Calculated properties

Formula & Space group & Case & Method & Remark & Result \\
\hline
gaseous GeHBr3 & - & name: tribromogermane & binary-encounter-Bethe (BEB) theory on G0W0 levels//ωB97X-D3(BJ) & not checked against measurements & total electron-impact ionization cross section at 100 eV 15.0 Å²; total electron-impact ionization cross section at 200 eV 11.1 Å²; total electron-impact ionization cross section at 500 eV 6.13 Å²; total electron-impact ionization cross section at 1000 eV 3.62 Å² \\
(Mg, Nb):HfO₂, antipolar orthorhombic Pbca, Mg/(all cations) = 6.25%, Nb/(all cations) = 12.5% & - & stress-free, one quasi-random Hf26Nb4Mg2O64 cell & r2SCAN+rVV10 & - & effective coordination of Nb atoms 6.5; average length of bonds to Nb 2.042 angstrom; effective coordination of Hf atoms 6.8; average length of bonds to Hf 2.128 angstrom; effective coordination of Mg atoms 6.4; average length of bonds to Mg 2.161 angstrom \\
cubic Y₂O₃ & - & Hf_Y center, charge 0, spin 1/2, on the Y site with 6 O at a mean 2.28 Å, about C1 symmetry, nucleus: Hf with 6 O at 2.06 to 2.14 Å, part of the defect, 3.5 Å from the atom with the most spin & DD-PBE0 on HSE06 geometries & - & spin density integrated over the atom's Voronoi cell 0.004 electrons \\
the reactant complex of the gas-phase protolysis SiHCl2OH + H2O → SiHCl(OH)2 + HCl & - & singlet & ωB97X-D3(BJ) & - & H-Cl internuclear distance for the bond formed in going from reactants to products 3.12 angstrom; Mayer bond index of the H-Cl bond that the reaction creates 0.00 \\
m-HfO₂ & - & nearest-neighbor V_O–Ca_Hf pair, on the O site with 3 Hf neighbours at a mean 2.08 Å, net spin 0 μB at charge 0 and 1 μB at charge -1, in a metastable form at charge -1 & HISS & this method missed its lab check & trap level E_t − E_v (0/1−) 5.01 eV; trap depth E_c − E_t (0/1−) 1.57 eV \\
Si(100)-(2×1), with one H on each dimer atom & - & band of the Si-H stretch of SiH bonded to three Si (the lower in wavenumber of 2 such; 3 modes per cell) at the reacting site after the step Si-H* + Hf(MeCp)2Me(OMe) → Si-Hf(MeCp)2(OMe)* + CH4, 1.2 nm² cell & GGA-PBEsol & not checked against measurements; the product may have lower forms; rough, from few k-points & IR intensity per cell summed over both in-plane directions 94 km/mol \\
amorphous indium gallium oxide with an atomic In:Ga ratio of 2:1 & - & In atom (bonded to 6 O; 3.78 Å from the defect) at an O vacancy (charge +2; the missing O was bonded to 3 In; nearest metals In at 1.8 Å, In at 2.1 Å, In at 2.5 Å, In at 3.3 Å and Ga at 3.3 Å) & LAK on r2SCAN geometries & such values missed their lab check, which had only other elements; a learned potential made the glass; includes a lasting rearrangement of the glass; the sign means little, as η is near 1 & ¹¹⁵In C_Q -111 MHz \\
TaN & P-62m & interstitial Co & PBEsol on r2SCAN geometries & not checked against measurements; may not be converged with the cell's size & solution energy of Co relative to bulk Co 5.37 eV \\
clean hexagonal La₂O₃(0001) slab & - & ordered monolayer of the amine C4H11N (R-NH2 → RNH2*, R = butyl), 2.99 molecules per nm², 2 per cell & BEEF-vdW on rev-vdW-DF2 geometries & this kind of calculation missed its lab check; such changes were mostly too negative & WF shift vs. uncoated substrate (flat-band vacuum-level step) -1.18 eV \\
bare RuAl(110) & - & ordered monolayer of the phosphonic acid C11H26NO3P (R-PO(OH)2 → RPO3H* + ½ H2, R = 11-aminoundecyl), 3.19 molecules per nm², 2 per cell & rev-vdW-DF2 & r2SCAN+rVV10's magnetism here may be an artefact & number of gauche defects in the chains 0 per cell; avg. no. of bonds to substrate 2 per molecule; average O(molecule)–Al(surface) bond distance 1.89 angstrom; average O(molecule)–Ru(surface) bond distance 2.23 angstrom \\
Ru & Fm3̄m, #225 & under a constant hydrostatic tension of 2 GPa, in tension along [100], other stresses relaxed, stress and strain counted from the hydrostatic state & r²SCAN & - & ΔV/V_0 at 1% tensile strain 0.4 %; ΔV/V_0 at 2.5% tensile strain 0.9 %; ΔV/V_0 at 5% tensile strain 2.0 % \\
Au dissolved interstitially in amorphous silicon nitride SiN:H with 20% H & - & mean over cells' lowest sites & r2SCAN+rVV10 on r2SCAN geometries & not checked against measurements; the glass is a bond-switching model; the guest binds to a flaw of the glass in some cells; inside a band & trap level E_t − E_v (3+/1+) -0.11 eV \\
the reaction MoCl5* → MoCl4* + Cl* on Mo(321) precovered with 5.4 Si per nm² & - & 1.11 nm² cell & r2SCAN+rVV10//rev-vdW-DF2 & the same calculation in rev-vdW-DF2 missed its lab check on clean surfaces' barriers; an adsorbed state may be short-lived; it may split as it lands & activation barrier relative to the adsorbed reactant 0.06 eV \\
wurtzite BeO & - & nearest-neighbor Li_Be–F_O pair, in its lowest form at each charge & DD-r2SCAN & not checked against measurements & lowest principal value of the defect elastic dipole, q = +1, Fermi energy at the valence-band maximum (expansion positive) 9.1 eV; P_2 (principal elastic dipole components ordered P_1 ≤ P_2 ≤ P_3, positive = expansive), q = +1, E_F = E_VBM 10.0 eV; elastic dipole tensor, max. principal value (q = +1, E_F at VBM, > 0 for expansion) 10.3 eV \\
rhombohedral AlLaO₃ & R3̄c, #167 & Co_Al center, in its lowest form at each charge & HSE & rough, as the host's stress is far from linear; not checked against measurements & pressure dependence of the (0/-1) level above E_V, d(E_T − E_V)/dP 59 meV/GPa; ∂(E_CBM − ε(0/-1))/∂P -68 meV/GPa \\
4H-SiC & - & nearest-neighbor P_Si–Mg_Si pair, 4H polytype, charge +1, spin 1, on the quasi-cubic site of Si and the quasi-cubic site of Si, about C1 symmetry, nucleus: Si with 4 C at 1.85 to 1.89 Å, 3.77 Å from the atom with the most spin & r2SCAN on HSE06 geometries & the isotropic part lacks core polarization & isotropic HFCC of ²⁹Si 13.2 MHz; anisotropic ²⁹Si hyperfine constant b (A∥ = a + 2b) 0.33 MHz \\
cubic In₂O₃ & - & Mo_In center, charge +1, spin 1, on the In site with 6 O at a mean 2.19 Å, about C2 symmetry, nucleus: In with 6 O at 2.17 to 2.26 Å, 3.82 Å from the atom with the most spin, mean of 2 alike & r2SCAN on HSE06 geometries & - & indium-115 quadrupole coupling constant eQV_zz/h 147 MHz; spin density integrated over the atom's Voronoi cell 0.003 electrons \\
SiH₃Cl(ad) → SiH₂Cl(ad) + H(ad) on RuSi(110) (CsCl prototype, Ru/Si-terminated) with CO precoverage 6.2 nm⁻² & - & 0.97 nm² cell & rev-vdW-DF2 & this method missed its lab check on clean surfaces' barriers; it may split as it lands & activation barrier relative to the adsorbed reactant 0.65 eV \\
(0001) surface of β-Si₃N₄ with NH₂ and NH coverages of 6.0 and 6.0 nm⁻² & - & surface N atom (bonded to 2 H and Si, and to Ni of the adsorbate; donating an H bond to N; level with the adsorbate-free surface's top heavy atom) beside the adsorbed product of the step Ni(CO)4 → Ni(CO)3* + CO, coverage 0.67 per nm² & PBEsol ΔSCF on r2SCAN+rVV10 geometries & its lab check passed, but had no case like this; the product may have lower forms & BE(N 1s) relative to E_vac of the surface prior to adsorption (single-line experimental calibration) 402.47 eV; N 1s core-level shift with respect to the substrate line 1.92 eV \\
the reaction Ni(CH2CHCH2)(Cp)* → Ni(CH2CHCH)(Cp)* + H* on Ni-terminated δ-Ni2Si(100) (axes b < a < c) precovered with 2.9 N(CH3)2 per nm² & - & 1.05 nm² cell & r2SCAN+rVV10//rev-vdW-DF2 & the same calculation in rev-vdW-DF2 missed its lab check on clean surfaces' barriers; the surface itself rearranges; the layer rearranges into a higher form than its reference, and a lower one may exist & apparent activation energy relative to the gas-phase reactant -0.87 eV \\
gas-phase dissociative ionization e⁻ + YCp2(SH) → YCp(SH) + Cp⁺ + 2 e⁻ & - & - & ωB97M-V//ωB97X-D3(BJ) & not checked against measurements & thermodynamic threshold energy at 0 K 13.05 eV \\
MgO & - & Ag_Mg center, net spin 1 μB at charge +2 and 2 μB at charge +1 & HSE & such energies were too low in their lab check & photon energy of vertical emission on electron capture at charge +2, if radiative 4.89 eV; vertical photoionization energy for hole emission from charge state +2 1.65 eV \\
Hf₀.₅Zr₀.₅O₂ (polar orthorhombic, No. 29) doped with La on 6.25% of cation sites and Cl on 3.12% of anion sites & - & stress-free, one quasi-random Hf15Zr15La2O62Cl2 cell, uniform polarization reversal with oxygen crossing the cation planes, through Pbcm & r2SCAN+rVV10 & not checked against measurements & polarization switching barrier 105.6 meV per formula unit; energy of the polarization-reversed state with respect to the starting state, for a fixed dopant arrangement 10.7 meV per formula unit; spontaneous polarization P_s (half the switched charge along c) 59.1 μC cm⁻² \\
amorphous oxide with a metal composition of In:Ga:Zn = 4:1:1 & - & O atom (bonded to 4 In at 2.11 to 2.31 Å), defect-free, quenched sample 6 & HSE06 on r2SCAN geometries & such values missed their lab check; a learned potential made the glass & C_Q (e²qQ/h) of ¹⁷O 2.41 MHz \\